Simulation summary

Q: What does DFT-r2SCAN give for Ga$_2$V$_3$N$_2$ (space group #187)?
A: The average volume per atom is 11.4 Å³/atom.